Computed values

a free-standing (010) film of 6 cation layers cut from polar orthorhombic (Pca21) HfO2, polar axis c, 2×1 cell, bare, doped with 1 Si for Hf per 53 Å² cell, dopants in the middle layers by r2SCAN+rVV10 (remark: not checked against measurements) => Si solution energy E_sol (α-cristobalite as source, monoclinic HfO2 as by-product) 1.007 eV per Si
wurtzite gallium mononitride in P63mc, complex formed by a sulfur dopant on a nitrogen site and a gallium-site vacancy, lowest formation energy configuration for each q by DD-r2SCAN (remark: not checked against measurements) => defect relaxation volume in charge state -1 at EF = E_VBM 9.1 Å³, relaxation volume in charge state -1 with the Fermi level at the conduction band minimum 3.1 Å³, biaxial strain coefficient of the formation energy ((001) plane, tensile strain positive) in charge state -1, Fermi energy at the valence-band maximum -113 meV/%, dE_f/dε for uniaxial stress ∥ [100] (ε > 0 in tension, q = -1, EF = E_VBM, min. over orientations) -54 meV/%, max. dE_f/dε over orientations (uniaxial stress ∥ [100], tensile ε > 0, q = -1, EF = E_VBM) -11 meV/%
bare (001) surface of C54-TiSi2, C atom (bonded to 3 H and N; C-N 1.45 Å; one of 4 alike) of intact adsorbed Sn(NMe2)4, coverage = 0.64/nm2 by PBEsol ΔSCF on r2SCAN+rVV10 geometries (remark: not checked against measurements; the thin slab distorts; the surface is metastable, as it has a lower form; partly dissociated, with a bond stretched by over 18%; at best metastable, as a reacted form is lower; the hole is probably overscreened in this small cell; a charge-transfer final state, so the main line may lie higher) => vacuum-referenced C 1s binding-energy shift (using the adsorbate-free surface work function) relative to C bonded to 3 H and N in gaseous Sn(NMe2)4 -1.30 eV
Ni(CO)4/NiSi(111) adsorption system (Ni/Si-terminated, 6.9 CO/nm² preadsorbed), lateral cell area: 1.16 nm² by RPBE//rev-vdW-DF2 (remark: the same calculation in rev-vdW-DF2 missed its lab check on clean surfaces; the surface itself rearranges; an adsorbed state may be short-lived; it binds differently on the clean surface) => change in adsorbate binding energy from the clean surface (positive = weakened, negative = strengthened) -0.10 eV
amorphous 1:1:2 indium-gallium-zinc oxide, In atom (neighbours O at 2.08, 2.08, 2.21, 2.24, 2.32 and 2.45 Å; nearest metal Zn at 2.96 Å; 7.18 Å from the defect) at an O vacancy holding one H (charge 0; as H on metal; the missing O was bonded to 2 Ga and 1 Zn; nearest metals Ga at 1.5 Å, Zn at 2.0 Å, In at 3.0 Å, Zn at 3.2 Å and Zn at 3.3 Å) by r2SCAN (remark: not checked against measurements; a learned potential made the glass; this method's Ga and In couplings were 30 to 70% too small in two measured radicals; the isotropic part lacks core polarization; this form is never the stable one in HSE06) => isotropic ¹¹⁵In HFCC 66.0 MHz, smallest-magnitude eigenvalue of the In-115 hyperfine matrix 64.0 MHz, ¹¹⁵In hyperfine coupling tensor principal component (intermediate in magnitude) 64.2 MHz, principal ¹¹⁵In hyperfine coupling constant of greatest magnitude 69.9 MHz
(Ba, Hf) co-substituted perovskite CaTiO3 (1 Ba on Ca sites and 1 Hf on Ti sites per 8 formula units), one SQS supercell relaxed to zero stress, P1 symmetry by r2SCAN+rVV10 (remark: not checked against measurements) => average bond length at the Hf sites 2.056 Å, length of the shortest bond to any hafnium atom 2.016 Å, effective number of nearest neighbors around Hf 5.9, largest Hf displacement magnitude u_max from ideal positions 0.10 Å, largest O displacement magnitude u_max from ideal positions 0.51 Å
heavily Mo-doped In2O3 (Ia-3) with 3.12% substitution on the In sublattice (9.5×10²⁰ cm⁻³), neutral charge state, periodic dopant images, 6 O nearest neighbours, cell held at the pristine r2SCAN lattice, site symmetry -3 by r2SCAN (remark: not checked against measurements; another form is close in energy, and other methods may prefer it; dopant states pin the Fermi level, so the carrier count is an estimate) => spin-orbit correction to the Fermi energy measured from the conduction band minimum of the undoped host with rigid bands at the same electron density -0.001 eV
H2O2* dissociation to 2 OH* on the Rh(111) surface covered with 9.9 CO per nm², lateral cell area: 1.01 nm² by RPBE//rev-vdW-DF2 (remark: not checked against measurements) => energy of reaction with all species adsorbed separately -1.82 eV
amorphous 10:1:1 indium-gallium-zinc oxide, In atom (bonded to 6 O; 3.60 Å from the defect) at an O vacancy (charge 0; the missing O was bonded to 2 Ga and 1 Zn; nearest metals Ga at 1.5 Å, Ga at 1.7 Å, Zn at 2.1 Å, Ga at 3.2 Å and In at 3.5 Å) by r2SCAN (remark: such values missed their lab check, which had only other elements; a learned potential made the glass; it may ionize in a larger cell; the sign means little, as η is near 1) => ¹¹⁵In quadrupole coupling C_Q (eQV_zz/h) -173 MHz, quadrupolar asymmetry parameter ηQ 0.93
precursor complex for gas-phase protolysis, AlH(CH3)2 + (CH3)2NNH2 → AlH(CH3N(CH3)NH)(CH3) + CH4, multiplicity: singlet by PBE0-D3(BJ)//ωB97X-D3(BJ) (remark: not checked against measurements) => H(298 K) − ΣH(free reactants, 298 K) -117.6 kJ/mol
amorphous-phase Hf2Si2O5N2, reaction Hf-O + NH3 → Hf-NH2 + H-O of one molecule with one Hf-O bond, scission of one 1.96 Å bond chosen for its low-energy product, with 6 O around the attacked hafnium and 2 Hf subtending 147° at the leaving oxygen by r2SCAN+rVV10 (remark: barely checked against measurements; a learned potential made the glass; other bonds change too; probably about 0.2 eV too low, to judge by coupled cluster on molecules; the search is unsure in glasses with a metal; includes the molecule's move from another atom, where it may react more easily; the attacked bond doesn't fully break) => barrier height from the molecule's lowest-energy configuration adjacent to the bond 1.34 eV
protolysis of Ta(N(CH3)2)5 by CH3OH in the gas phase, giving Ta(N(CH3)2)4(CH3O) and HN(CH3)2 by r2SCAN-D4//ωB97X-D3(BJ) (remark: the same calculation in ωB97M-V missed its lab check on activation energies) => activation enthalpy at 298 K relative to the separated reactants on the singlet surface -26.6 kJ/mol
a-Si3N4 surface (4.3 NH2 nm⁻², 4.3 NH nm⁻²), band of the antisymmetric N-H stretch of weakly hydrogen-bonded NH2 bonded to Si (one mode per cell) at the reacting site after the step N-H* + SiMe3(NMe2) → N-SiMe3* + HNMe2, A_cell = 1.2 nm² by PBEsol (remark: not checked against measurements; one small patch, and a learned potential made the glass; the product may have lower forms; rough, from few k-points) => per-cell infrared absorption intensity summed over x and y in the surface plane 64 km/mol
reaction Hf(cyclo[CCHCHCHCH])CpCl2* → HfCpCl2* + cyclo[CCHCHCHCH]* on Si-terminated HfSi(210) (axes b < c < a) by rev-vdW-DF2 (remark: this method missed its lab check; an adsorbate's ring lies on the surface, and has nearly left its metal; no saddle was found on the path) => Ea along the proposed path (from the adsorbed reactant) 0.62 eV
polar o-HfO2 with 12.5% of the cations replaced by Ce, in-plane cell vectors of the polar phase's (111) plane scaled by +2% biaxial strain, own orientation of lowest energy, one special quasi-random Hf28Ce4O64 cell by LDA (remark: not checked against measurements) => pseudocubic short-axis length 5.077 Å, intermediate axis length of the pseudocubic unit cell 5.095 Å, max(apc, bpc, cpc) 5.259 Å
first transition state in the aqueous oxidation of the Si-Si bond of SiH(OH)-Si on an edge of a ten-atom cage cut from silicon and capped with H, as on a (100) face (a cluster model of silicon) by H2O2 with HF, 3 further explicit waters, etchant at 1 mol/L, its parts already together, multistep oxidation; at this point: Si-O forms and 5 H transfers by B3LYP-D4/C-PCM => Si-Si bond distance (bond to the leaving group) 2.352 Å, modulus of the imaginary frequency ωi 365 cm⁻¹, length of the forming Si–O bond 2.117 Å, ∠(incoming group···central atom–leaving group) 88 deg